Relaxed structures from a DFT study of these cases:
- tricarbonyl(trimethylenemethane)ruthenium adsorbed on a full inhibitor layer of 3-hexyne (bound by hexyne + H* → C6H11*; 3.1 per nm²) on TiN(111), with a full layer of O in the places of the next N, and H on one O in three
- the reaction O-H* + Ru(tmm)(CO)3 → O-Ru(CO)3(tmm·H)* (Ru(tmm)(CO)3 = tricarbonyl(trimethylenemethane)ruthenium) at a full inhibitor layer of 3-hexyne (bound by hexyne + H* → C6H11*; 3.1 per nm²) on TiN(111), with a full layer of O in the places of the next N, and H on one O in three
- the reaction Ru(tmm)(CO)3 → Ru(tmm)(CO)2* + CO (Ru(tmm)(CO)3 = tricarbonyl(trimethylenemethane)ruthenium) at a full inhibitor layer of 3-hexyne (bound by hexyne + H* → C6H11*; 3.1 per nm²) on TiN(111), with a full layer of O in the places of the next N, and H on one O in three
- tricarbonyl(trimethylenemethane)ruthenium adsorbed on a full inhibitor layer of 3-hexyne (bound by hexyne + H* → C6H11*; 3.1 per nm²), less one molecule per cell, on TiN(111), with a full layer of O in the places of the next N, and H on one O in three
- the reaction Ru(tmm)(CO)3 → Ru(tmm)(CO)2* + CO (Ru(tmm)(CO)3 = tricarbonyl(trimethylenemethane)ruthenium) at a full inhibitor layer of 3-hexyne (bound by hexyne + H* → C6H11*; 3.1 per nm²), less one molecule per cell, on TiN(111), with a full layer of O in the places of the next N, and H on one O in three
- the reaction O-H* + Ru(tmm)(CO)3 → O-Ru(CO)3(tmm·H)* (Ru(tmm)(CO)3 = tricarbonyl(trimethylenemethane)ruthenium) at a full inhibitor layer of 3-hexyne (bound by hexyne + H* → C6H11*; 3.1 per nm²), less one molecule per cell, on TiN(111), with a full layer of O in the places of the next N, and H on one O in three

They can include metastable forms and reference structures, such as a clean host or a free molecule. Learned potentials proposed many of the starting structures, and made any amorphous part.

A slab (C37H63N63O45RuTi84), relaxed in r2SCAN+rVV10 with the first 84 atoms held:
293
Lattice="13.6884 0 0 -6.8442 11.8545 0 0 0 32.5" pbc="T T F"
O 4.563 0 6
O 1.629 0.565 6
O 12.385 1.129 6
O 9.452 1.694 6
O 6.518 2.258 6
O 3.585 2.823 6
O 0.652 3.387 6
O -2.281 3.952 6
O 8.474 4.516 6
O 5.541 5.081 6
O 2.607 5.645 6
O -0.326 6.21 6
O -3.259 6.774 6
O 7.496 7.339 6
O 4.563 7.903 6
O 1.63 8.467 6
O -1.304 9.032 6
O -4.237 9.597 6
O 6.518 10.161 6
O 3.585 10.726 6
O 0.652 11.29 6
Ti 9.126 0 6.95
Ti 6.192 0.565 6.95
Ti 3.259 1.129 6.95
Ti 0.326 1.694 6.95
Ti 11.081 2.258 6.95
Ti 8.148 2.823 6.95
Ti 5.215 3.387 6.95
Ti 2.281 3.952 6.95
Ti -0.652 4.516 6.95
Ti 10.103 5.081 6.95
Ti 7.17 5.645 6.95
Ti 4.237 6.21 6.95
Ti 1.304 6.774 6.95
Ti -1.63 7.339 6.95
Ti -4.563 7.903 6.95
Ti 6.192 8.467 6.95
Ti 3.259 9.032 6.95
Ti 0.326 9.597 6.95
Ti -2.607 10.161 6.95
Ti -5.541 10.726 6.95
Ti 5.215 11.29 6.95
N 0 0 8.17
N 10.755 0.565 8.17
N 7.822 1.129 8.17
N 4.889 1.694 8.17
N 1.956 2.258 8.17
N -0.978 2.823 8.17
N 9.777 3.387 8.17
N 6.844 3.952 8.17
N 3.911 4.516 8.17
N 0.978 5.081 8.17
N -1.956 5.645 8.17
N 8.8 6.21 8.17
N 5.866 6.774 8.17
N 2.933 7.339 8.17
N 0 7.903 8.17
N -2.933 8.467 8.17
N 7.822 9.032 8.17
N 4.889 9.597 8.17
N 1.956 10.161 8.17
N -0.978 10.726 8.17
N -3.911 11.29 8.17
Ti 4.563 0 9.389
Ti 1.629 0.565 9.389
Ti 12.385 1.129 9.389
Ti 9.452 1.694 9.389
Ti 6.518 2.258 9.389
Ti 3.585 2.823 9.389
Ti 0.652 3.387 9.389
Ti -2.281 3.952 9.389
Ti 8.474 4.516 9.389
Ti 5.541 5.081 9.389
Ti 2.607 5.645 9.389
Ti -0.326 6.21 9.389
Ti -3.259 6.774 9.389
Ti 7.496 7.339 9.389
Ti 4.563 7.903 9.389
Ti 1.63 8.467 9.389
Ti -1.304 9.032 9.389
Ti -4.237 9.597 9.389
Ti 6.518 10.161 9.389
Ti 3.585 10.726 9.389
Ti 0.652 11.29 9.389
N 9.126 0.002 10.608
N 6.188 0.559 10.612
N 3.261 1.128 10.618
N 0.33 1.697 10.614
N 11.083 2.259 10.61
N 8.151 2.815 10.613
N 5.224 3.38 10.61
N 2.288 3.953 10.616
N -0.652 4.517 10.61
N 10.104 5.085 10.61
N 7.173 5.644 10.616
N 4.235 6.206 10.609
N 1.304 6.775 10.613
N -1.622 7.338 10.611
N -4.56 7.901 10.612
N 6.196 8.466 10.608
N 3.26 9.032 10.616
N 0.325 9.599 10.619
N -2.609 10.158 10.616
N -5.533 10.722 10.607
N 5.218 11.294 10.611
Ti 10.755 0.557 11.82
Ti 7.805 1.119 11.837
Ti 1.96 2.256 11.828
Ti -0.972 2.835 11.846
Ti 9.776 3.404 11.834
Ti 6.859 3.949 11.821
Ti 3.934 4.497 11.843
Ti 0.975 5.069 11.833
Ti -1.96 5.646 11.814
Ti 8.808 6.199 11.845
Ti 5.868 6.779 11.836
Ti 2.945 7.341 11.827
Ti 7.819 9.032 11.837
Ti 4.901 9.599 11.817
Ti 1.96 10.166 11.841
Ti -0.988 10.722 11.828
Ti -6.817 11.852 11.835
Ti 4.893 1.689 11.865
Ti -0.002 7.902 11.854
Ti -2.923 8.456 11.852
Ti -3.901 11.292 11.85
N 12.38 1.135 13.044
N 1.641 0.568 13.077
N 9.459 1.688 13.052
N 6.524 2.267 13.07
N 3.582 2.834 13.061
N 0.673 3.377 13.071
N -2.269 3.941 13.055
N 8.47 4.511 13.069
N 5.535 5.078 13.053
N 2.607 5.653 13.059
N -0.322 6.2 13.068
N -3.257 6.767 13.073
N 7.508 7.34 13.058
N 4.565 7.911 13.069
N 1.63 8.454 13.063
N -1.289 9.033 13.063
N -4.234 9.61 13.06
N 6.504 10.152 13.054
N 3.58 10.72 13.061
N 0.65 11.284 13.073
N -2.268 11.845 13.083
Ti 3.301 1.164 14.212
Ti 0.288 1.68 14.25
Ti 8.191 2.788 14.241
Ti -0.613 4.489 14.245
Ti 10.121 5.029 14.198
Ti 7.118 5.664 14.2
Ti -1.625 7.367 14.244
Ti -2.592 10.104 14.231
Ti -5.614 10.699 14.244
Ti 5.21 11.324 14.218
Ti 6.206 0.601 14.264
Ti 11.084 2.266 14.313
Ti 5.182 3.37 14.262
Ti 2.3 4 14.269
Ti 4.235 6.214 14.296
Ti 1.306 6.778 14.334
Ti -4.546 7.979 14.251
Ti 6.225 8.438 14.258
Ti 3.215 9.02 14.255
Ti 0.359 9.576 14.266
Ti 2.277 11.852 14.308
O 10.744 0.581 15.222
O 7.835 1.107 15.239
O -0.974 2.805 15.238
O 9.79 3.388 15.25
O 3.938 4.535 15.24
O 0.991 5.084 15.246
O 5.859 6.774 15.229
O 0.011 7.871 15.234
O 1.975 10.174 15.249
O 6.835 11.837 15.205
O 4.893 1.706 15.254
O 8.789 6.193 15.345
O 2.94 7.326 15.252
O -2.931 8.464 15.253
O 7.828 9.03 15.258
O -3.91 11.287 15.37
O 1.974 2.264 15.529
O 6.875 4 15.516
O -1.948 5.619 15.507
O 4.895 9.637 15.497
O -0.984 10.691 15.564
H 8.793 6.054 16.306
H -3.869 11.352 16.338
H 0.609 0.616 16.92
H 6.601 1.952 16.912
C 2.087 2.076 16.929
C 6.939 4.033 16.918
C -2.036 5.614 16.914
H -3.373 7.215 16.938
H -1.205 8.497 16.945
C 4.929 9.651 16.912
H 5.322 11.757 16.887
H 3.896 3.212 16.995
H -0.312 4.372 17.001
H 4.8 7.569 17.042
C -1.164 10.612 16.967
H 5.008 0.728 17.109
H 6.742 6.123 17.107
H 9.091 2.208 17.16
H 1.287 9.241 17.15
H 11.359 2.852 17.355
H 2.025 4.859 17.359
H 2.857 11.444 17.404
C 1.315 1.164 17.528
C -2.861 6.468 17.53
C 7.017 2.696 17.581
C 3.06 2.962 17.642
C -1.145 4.653 17.64
C 6.905 5.178 17.613
C 4.887 8.501 17.586
C -0.86 9.291 17.598
C 4.974 10.996 17.577
C -1.628 11.669 17.649
C 8.411 2.247 18.006
C 0.603 9.041 17.973
C -1.839 3.394 18.161
C 2.405 4.239 18.172
C 3.633 11.425 18.168
H 0.731 7.996 18.263
H 8.352 1.248 18.435
H 5.715 10.955 18.378
H 3.47 2.395 18.483
H 6.361 2.726 18.452
H -0.709 5.196 18.485
H -1.462 9.22 18.506
H -5.993 10.528 18.543
H 10.563 0.572 18.593
H -1.098 2.729 18.613
H -4.274 10.856 18.646
H 3.129 4.825 18.736
H 8.846 2.914 18.753
H 1.571 3.998 18.834
H 8.81 7.736 18.825
H 0.903 9.672 18.812
H 11.101 3.633 18.917
C 1.334 0.757 18.965
C -3.063 6.561 19.016
H 3.313 10.745 18.959
C 7.006 5.194 19.118
H 3.258 6.997 19.144
C 4.92 8.403 19.078
H -3.439 8.696 19.111
C -5.241 11.108 19.084
C -1.857 11.681 19.138
H 4.189 0.541 19.356
H 0.356 0.976 19.414
H 10.155 5.646 19.394
H 7.41 6.161 19.428
H 5.716 7.706 19.365
C -3.933 7.76 19.376
H 2.067 1.323 19.545
H 7.728 4.448 19.457
H -2.096 6.629 19.534
H 2.811 8.651 19.5
H 5.175 9.361 19.535
H -2.23 10.711 19.474
H 5.266 3.979 19.63
H 4.939 5.702 19.554
C 3.591 7.905 19.649
H 6.53 1.212 19.825
C 5.681 4.965 19.85
H 0.202 11.389 19.776
C 6.202 0.187 19.996
H -5.233 10.775 20.124
O 0.739 6.286 20.377
H -4.162 7.793 20.442
H 3.67 7.693 20.72
H 5.819 5.039 20.932
H 5.958 0.088 21.057
C 0.622 7.105 21.167
O 2.234 10.595 21.497
O -2.289 9.51 21.807
C 1.537 9.765 21.862
C -1.254 9.091 22.061
Ru 0.438 8.375 22.585
H 2.261 6.464 23.671
H -0.13 5.886 23.869
C 2.006 7.487 23.918
C -0.333 6.923 24.109
H 2.838 8.151 24.117
H -1.333 7.144 24.461
C 0.748 7.751 24.545
C 0.424 9.137 24.693
H 1.22 9.837 24.912
H -0.56 9.405 25.057

A slab (C37H63N63O45RuTi84), relaxed in r2SCAN+rVV10 with the first 84 atoms held:
293
Lattice="13.6884 0 0 -6.8442 11.8545 0 0 0 32.5" pbc="T T F"
O 4.563 0 6
O 1.629 0.565 6
O 12.385 1.129 6
O 9.452 1.694 6
O 6.518 2.258 6
O 3.585 2.823 6
O 0.652 3.387 6
O -2.281 3.952 6
O 8.474 4.516 6
O 5.541 5.081 6
O 2.607 5.645 6
O -0.326 6.21 6
O -3.259 6.774 6
O 7.496 7.339 6
O 4.563 7.903 6
O 1.63 8.467 6
O -1.304 9.032 6
O -4.237 9.597 6
O 6.518 10.161 6
O 3.585 10.726 6
O 0.652 11.29 6
Ti 9.126 0 6.95
Ti 6.192 0.565 6.95
Ti 3.259 1.129 6.95
Ti 0.326 1.694 6.95
Ti 11.081 2.258 6.95
Ti 8.148 2.823 6.95
Ti 5.215 3.387 6.95
Ti 2.281 3.952 6.95
Ti -0.652 4.516 6.95
Ti 10.103 5.081 6.95
Ti 7.17 5.645 6.95
Ti 4.237 6.21 6.95
Ti 1.304 6.774 6.95
Ti -1.63 7.339 6.95
Ti -4.563 7.903 6.95
Ti 6.192 8.467 6.95
Ti 3.259 9.032 6.95
Ti 0.326 9.597 6.95
Ti -2.607 10.161 6.95
Ti -5.541 10.726 6.95
Ti 5.215 11.29 6.95
N 0 0 8.17
N 10.755 0.565 8.17
N 7.822 1.129 8.17
N 4.889 1.694 8.17
N 1.956 2.258 8.17
N -0.978 2.823 8.17
N 9.777 3.387 8.17
N 6.844 3.952 8.17
N 3.911 4.516 8.17
N 0.978 5.081 8.17
N -1.956 5.645 8.17
N 8.8 6.21 8.17
N 5.866 6.774 8.17
N 2.933 7.339 8.17
N 0 7.903 8.17
N -2.933 8.467 8.17
N 7.822 9.032 8.17
N 4.889 9.597 8.17
N 1.956 10.161 8.17
N -0.978 10.726 8.17
N -3.911 11.29 8.17
Ti 4.563 0 9.389
Ti 1.629 0.565 9.389
Ti 12.385 1.129 9.389
Ti 9.452 1.694 9.389
Ti 6.518 2.258 9.389
Ti 3.585 2.823 9.389
Ti 0.652 3.387 9.389
Ti -2.281 3.952 9.389
Ti 8.474 4.516 9.389
Ti 5.541 5.081 9.389
Ti 2.607 5.645 9.389
Ti -0.326 6.21 9.389
Ti -3.259 6.774 9.389
Ti 7.496 7.339 9.389
Ti 4.563 7.903 9.389
Ti 1.63 8.467 9.389
Ti -1.304 9.032 9.389
Ti -4.237 9.597 9.389
Ti 6.518 10.161 9.389
Ti 3.585 10.726 9.389
Ti 0.652 11.29 9.389
N 9.127 0.002 10.61
N 6.188 0.559 10.613
N 3.261 1.128 10.62
N 0.33 1.697 10.616
N 11.084 2.259 10.611
N 8.151 2.815 10.614
N 5.224 3.379 10.611
N 2.288 3.953 10.616
N -0.652 4.517 10.611
N 10.103 5.085 10.611
N 7.173 5.643 10.617
N 4.235 6.206 10.609
N 1.304 6.774 10.614
N -1.623 7.338 10.612
N -4.56 7.901 10.613
N 6.197 8.467 10.609
N 3.261 9.032 10.617
N 0.325 9.599 10.619
N -2.608 10.158 10.617
N -5.532 10.723 10.609
N 5.218 11.294 10.613
Ti 10.754 0.557 11.822
Ti 7.806 1.119 11.84
Ti 1.959 2.254 11.829
Ti -0.971 2.835 11.849
Ti 9.776 3.403 11.836
Ti 6.859 3.949 11.822
Ti 3.935 4.496 11.844
Ti 0.976 5.069 11.834
Ti -1.96 5.646 11.814
Ti 8.808 6.198 11.847
Ti 5.867 6.78 11.836
Ti 2.946 7.341 11.827
Ti 7.818 9.033 11.839
Ti 4.902 9.599 11.817
Ti 1.959 10.167 11.843
Ti -0.987 10.722 11.829
Ti -6.817 11.853 11.839
Ti 4.894 1.689 11.868
Ti -0.001 7.902 11.854
Ti -2.925 8.456 11.854
Ti -3.9 11.291 11.854
N 12.38 1.136 13.047
N 1.641 0.568 13.08
N 9.461 1.687 13.055
N 6.524 2.268 13.072
N 3.583 2.833 13.061
N 0.674 3.376 13.071
N -2.268 3.94 13.056
N 8.47 4.511 13.068
N 5.533 5.078 13.052
N 2.607 5.653 13.058
N -0.321 6.2 13.067
N -3.258 6.768 13.073
N 7.508 7.34 13.059
N 4.565 7.911 13.068
N 1.631 8.452 13.062
N -1.289 9.033 13.063
N -4.234 9.61 13.063
N 6.503 10.152 13.056
N 3.58 10.72 13.062
N 0.652 11.285 13.075
N -2.266 11.845 13.084
Ti 3.303 1.163 14.213
Ti 8.192 2.79 14.24
Ti -0.613 4.49 14.241
Ti 10.121 5.03 14.196
Ti 7.116 5.662 14.197
Ti -1.625 7.367 14.241
Ti -2.591 10.105 14.233
Ti -5.614 10.7 14.244
Ti 5.212 11.323 14.22
Ti 6.206 0.6 14.266
Ti 0.289 1.679 14.251
Ti 11.086 2.266 14.321
Ti 5.183 3.37 14.262
Ti 2.301 3.998 14.264
Ti 4.235 6.212 14.295
Ti 1.306 6.779 14.334
Ti -4.545 7.98 14.254
Ti 6.225 8.438 14.258
Ti 3.214 9.021 14.252
Ti 0.36 9.577 14.265
Ti 2.276 11.852 14.315
O 10.744 0.581 15.227
O 7.838 1.108 15.241
O -0.975 2.808 15.243
O 9.792 3.39 15.25
O 3.938 4.536 15.239
O 0.994 5.085 15.243
O 5.857 6.775 15.228
O 0.012 7.87 15.232
O 6.836 11.838 15.21
O 4.896 1.706 15.256
O 8.783 6.19 15.341
O 2.939 7.325 15.251
O -2.931 8.461 15.254
O 7.826 9.029 15.26
O 1.974 10.173 15.253
O -3.908 11.288 15.373
O 1.979 2.264 15.529
O 6.879 3.999 15.518
O -1.946 5.626 15.501
O 4.889 9.635 15.499
O -0.978 10.689 15.561
H 8.766 6.04 16.301
H -3.87 11.354 16.341
H 0.618 0.621 16.927
H 6.689 1.943 16.946
C 2.103 2.074 16.927
C 6.954 4.041 16.92
C -2.033 5.624 16.907
H -3.429 7.178 16.941
H -1.222 8.492 16.935
C 4.913 9.644 16.913
H 5.33 11.745 16.887
H 3.931 3.177 16.985
H -0.281 4.421 16.971
H 4.733 7.565 17.041
C -1.145 10.608 16.966
H 5.074 0.739 17.117
H 6.697 6.126 17.1
H 9.145 2.189 17.152
H 1.278 9.12 17.166
H 2.083 4.862 17.301
H 2.87 11.458 17.448
C 1.332 1.164 17.531
H 11.437 2.877 17.458
C -2.889 6.445 17.526
C 7.085 2.715 17.596
C 3.086 2.955 17.631
C -1.095 4.707 17.632
C 6.892 5.188 17.611
C 4.841 8.494 17.585
C -0.87 9.279 17.594
C 4.986 10.986 17.583
C -1.576 11.674 17.656
C 8.5 2.328 18.016
C 0.581 9.001 17.993
C 2.451 4.254 18.128
C -1.734 3.452 18.226
C 3.661 11.43 18.197
H -0.638 5.294 18.437
H 0.664 7.971 18.351
H 5.743 10.936 18.369
H 3.479 2.398 18.485
H 6.44 2.739 18.476
H -1.481 9.218 18.495
H -5.945 10.525 18.529
H 10.611 0.577 18.619
H 8.47 1.389 18.567
H -0.956 2.813 18.652
H 8.958 3.086 18.653
H 3.182 4.839 18.683
H -4.229 10.863 18.665
H 1.612 4.034 18.792
H 0.897 9.668 18.796
H 8.845 7.783 18.887
C 1.36 0.755 18.968
H 11.24 3.695 19.014
C -3.096 6.503 19.01
H 3.347 10.754 18.994
C 7.001 5.215 19.115
C 4.896 8.39 19.076
C -5.206 11.106 19.085
C -1.797 11.689 19.145
H 3.202 7.025 19.165
H -3.351 8.653 19.199
H 10.058 5.607 19.348
H 5.689 7.682 19.341
H 4.252 0.552 19.365
H 0.381 0.964 19.418
H 7.386 6.192 19.418
C -3.893 7.734 19.426
H 2.09 1.324 19.547
H 7.739 4.488 19.458
H -2.132 6.48 19.535
H 5.178 9.341 19.531
H -2.167 10.72 19.485
H 5.285 3.969 19.631
H 4.928 5.687 19.569
H 2.811 8.674 19.619
C 3.58 7.905 19.691
H 6.592 1.219 19.83
H 0.263 11.391 19.788
C 5.685 4.96 19.854
C 6.265 0.195 20.002
H -5.216 10.771 20.124
H 0.887 6.136 20.292
H -4.112 7.728 20.496
H 0.081 4.51 20.594
H 3.716 7.642 20.743
H 5.83 5.029 20.935
C 0.505 5.418 21.008
H 6.018 0.094 21.061
O -1.266 8.967 21.211
C -1.102 7.973 21.756
O 10.344 4.864 21.967
C -2.382 5.429 22.222
H 1.859 7.393 22.179
C 1.085 5.371 22.315
Ru -0.739 6.318 22.64
H 0.009 3.569 22.864
C 1.468 6.64 22.852
C 0.427 4.496 23.235
H 1.807 6.692 23.879
H 0.74 4.497 24.272
C -1.232 6.88 24.403
O -1.495 7.202 25.468

A slab (C31H53N63O45RuTi84), relaxed in r2SCAN+rVV10 with the first 84 atoms held:
277
Lattice="13.6884 0 0 -6.8442 11.8545 0 0 0 30" pbc="T T F"
O 4.563 0 6
O 1.629 0.565 6
O 12.385 1.129 6
O 9.452 1.694 6
O 6.518 2.258 6
O 3.585 2.823 6
O 0.652 3.387 6
O -2.281 3.952 6
O 8.474 4.516 6
O 5.541 5.081 6
O 2.607 5.645 6
O -0.326 6.21 6
O -3.259 6.774 6
O 7.496 7.339 6
O 4.563 7.903 6
O 1.63 8.467 6
O -1.304 9.032 6
O -4.237 9.597 6
O 6.518 10.161 6
O 3.585 10.726 6
O 0.652 11.29 6
Ti 9.126 0 6.95
Ti 6.192 0.565 6.95
Ti 3.259 1.129 6.95
Ti 0.326 1.694 6.95
Ti 11.081 2.258 6.95
Ti 8.148 2.823 6.95
Ti 5.215 3.387 6.95
Ti 2.281 3.952 6.95
Ti -0.652 4.516 6.95
Ti 10.103 5.081 6.95
Ti 7.17 5.645 6.95
Ti 4.237 6.21 6.95
Ti 1.304 6.774 6.95
Ti -1.63 7.339 6.95
Ti -4.563 7.903 6.95
Ti 6.192 8.467 6.95
Ti 3.259 9.032 6.95
Ti 0.326 9.597 6.95
Ti -2.607 10.161 6.95
Ti -5.541 10.726 6.95
Ti 5.215 11.29 6.95
N 0 0 8.169
N 10.755 0.565 8.169
N 7.822 1.129 8.169
N 4.889 1.694 8.169
N 1.956 2.258 8.169
N -0.978 2.823 8.169
N 9.777 3.387 8.169
N 6.844 3.952 8.169
N 3.911 4.516 8.169
N 0.978 5.081 8.169
N -1.956 5.645 8.169
N 8.8 6.21 8.169
N 5.866 6.774 8.169
N 2.933 7.339 8.169
N 0 7.903 8.169
N -2.933 8.467 8.169
N 7.822 9.032 8.169
N 4.889 9.597 8.169
N 1.956 10.161 8.169
N -0.978 10.726 8.169
N -3.911 11.29 8.169
Ti 4.563 0 9.389
Ti 1.629 0.565 9.389
Ti 12.385 1.129 9.389
Ti 9.452 1.694 9.389
Ti 6.518 2.258 9.389
Ti 3.585 2.823 9.389
Ti 0.652 3.387 9.389
Ti -2.281 3.952 9.389
Ti 8.474 4.516 9.389
Ti 5.541 5.081 9.389
Ti 2.607 5.645 9.389
Ti -0.326 6.21 9.389
Ti -3.259 6.774 9.389
Ti 7.496 7.339 9.389
Ti 4.563 7.903 9.389
Ti 1.63 8.467 9.389
Ti -1.304 9.032 9.389
Ti -4.237 9.597 9.389
Ti 6.518 10.161 9.389
Ti 3.585 10.726 9.389
Ti 0.652 11.29 9.389
N 9.13 -0.001 10.609
N 6.191 0.56 10.616
N 3.256 1.128 10.616
N 0.323 1.694 10.613
N 11.087 2.256 10.609
N 8.154 2.814 10.612
N 5.223 3.381 10.605
N 2.284 3.952 10.615
N -0.652 4.518 10.612
N 10.102 5.083 10.615
N 7.174 5.646 10.615
N 4.236 6.208 10.612
N 1.304 6.776 10.613
N -1.624 7.338 10.612
N -4.561 7.899 10.614
N 6.195 8.474 10.613
N 3.261 9.034 10.617
N 0.324 9.598 10.617
N -2.607 10.158 10.618
N -5.53 10.723 10.611
N 5.22 11.29 10.613
Ti 10.753 0.557 11.828
Ti 7.819 1.111 11.823
Ti 4.882 1.683 11.846
Ti 1.949 2.253 11.822
Ti -0.97 2.836 11.85
Ti 9.785 3.384 11.837
Ti 6.859 3.944 11.823
Ti 3.925 4.498 11.831
Ti 0.976 5.074 11.836
Ti -1.964 5.648 11.818
Ti 5.875 6.787 11.832
Ti 2.946 7.342 11.828
Ti 7.822 9.031 11.844
Ti 4.891 9.601 11.837
Ti -0.977 10.728 11.84
Ti -6.82 11.848 11.838
Ti 8.81 6.203 11.851
Ti -0.005 7.901 11.853
Ti -2.926 8.458 11.855
Ti 1.95 10.173 11.854
Ti -3.897 11.295 11.858
N 5.536 5.079 13.045
N 1.636 0.568 13.078
N 12.381 1.131 13.05
N 9.451 1.693 13.065
N 6.526 2.263 13.056
N 3.59 2.835 13.051
N 0.672 3.375 13.066
N -2.27 3.94 13.058
N 8.478 4.526 13.059
N 2.603 5.655 13.054
N -0.323 6.2 13.07
N -3.254 6.769 13.079
N 7.508 7.332 13.072
N 4.568 7.908 13.075
N 1.63 8.45 13.063
N -1.292 9.036 13.066
N -4.237 9.609 13.065
N 6.505 10.15 13.065
N 3.595 10.71 13.062
N 0.65 11.293 13.078
N -2.284 11.845 13.07
Ti 6.156 0.588 14.203
Ti 3.297 1.178 14.204
Ti 8.181 2.894 14.25
Ti -0.61 4.484 14.242
Ti 10.125 5.029 14.207
Ti 7.096 5.626 14.247
Ti -1.624 7.368 14.242
Ti -2.599 10.104 14.234
Ti -5.613 10.698 14.249
Ti 5.215 11.325 14.243
Ti 2.334 11.811 14.235
Ti 0.291 1.679 14.252
Ti 11.085 2.255 14.317
Ti 5.228 3.397 14.296
Ti 2.293 3.996 14.252
Ti 4.235 6.213 14.279
Ti 1.302 6.776 14.339
Ti -4.553 7.971 14.253
Ti 6.234 8.429 14.268
Ti 3.209 9.02 14.261
Ti 0.37 9.573 14.261
O 10.752 0.579 15.24
O 4.89 1.721 15.233
O -0.973 2.805 15.239
O 3.936 4.525 15.224
O 0.991 5.082 15.249
O 5.866 6.759 15.245
O 2.933 7.316 15.246
O 0.008 7.878 15.243
O 6.843 11.84 15.225
O 9.791 3.377 15.262
O 6.852 3.937 15.25
O -2.93 8.474 15.252
O 7.83 9.035 15.268
O 1.962 10.174 15.261
O 7.827 1.13 15.383
O 8.797 6.188 15.379
O -3.905 11.304 15.381
O 1.981 2.28 15.529
O -1.938 5.608 15.507
O 4.88 9.623 15.504
O -0.967 10.733 15.52
H 7.78 1.081 16.347
H 8.846 6.098 16.342
H -3.922 11.398 16.346
C 2.111 2.12 16.928
C -1.966 5.644 16.914
H -3.168 7.351 16.949
H 4.599 7.511 16.921
H -1.195 8.648 16.944
C 4.84 9.578 16.921
C -1.002 10.757 16.927
H 0.599 0.69 16.976
H 5.527 0.973 17.002
H 3.974 3.158 16.951
H -0.337 4.267 17.029
H 5.369 11.647 16.982
H 11.229 2.894 17.28
H 2.188 4.913 17.318
H 1.29 9.168 17.285
H 2.846 11.421 17.362
C -2.665 6.597 17.539
C 4.682 8.401 17.526
C 5.67 0.063 17.573
C 1.327 1.239 17.558
C 3.136 2.972 17.616
C -1.166 4.608 17.645
C -0.854 9.432 17.611
C 4.933 10.896 17.636
C 11.703 3.403 18.118
C 2.578 4.302 18.132
C 0.563 9.113 18.095
C 3.585 11.397 18.163
O 8.337 4.829 18.377
H 3.528 2.398 18.459
H -0.718 5.102 18.513
H 0.594 8.099 18.504
H -1.532 9.426 18.467
H 5.627 10.778 18.475
H 10.532 0.553 18.57
H -1.333 2.688 18.627
H 3.365 4.868 18.635
H -5.566 10.593 18.574
H 10.914 3.708 18.809
H 1.77 4.128 18.847
H 5.424 6.164 18.843
H -3.923 11.195 18.812
H -3.59 8.766 18.907
H 0.876 9.809 18.876
H 3.204 10.741 18.949
C 1.392 0.869 19.005
H 6.932 2.012 19.011
C -2.691 6.799 19.024
C 4.61 8.173 18.999
C 5.7 0.222 19.059
H 7.847 0.516 19.235
H 8.939 7.476 19.172
C -4.956 11.282 19.164
H 6.611 7.387 19.29
H 3.587 7.868 19.258
H 4.797 0.752 19.388
H 0.387 0.944 19.437
H -1.704 7.141 19.366
C 5.576 7.07 19.436
C -3.745 7.821 19.431
C 6.919 1.033 19.497
C 8.351 4.697 19.514
H -2.872 5.858 19.549
H 2.025 1.551 19.577
H 4.81 9.088 19.563
H -1.146 11.111 19.568
H -4.983 10.953 20.205
H 5.439 6.818 20.49
H -3.723 8.02 20.503
H 6.911 1.198 20.575
H 9.924 2.211 20.689
H 11.165 4.3 21.034
Ru 8.322 4.466 21.419
O 5.417 3.524 21.476
C 6.502 3.886 21.45
C 9.323 2.457 21.557
H 8.681 1.669 21.93
C 10.526 4.517 21.88
C 7.967 6.288 21.873
O 7.787 7.366 22.21
C 9.8 3.441 22.475
H -2.869 5.358 22.497
C 8.871 3.821 23.493
H 8.209 3.069 23.903
H 9.128 4.64 24.154
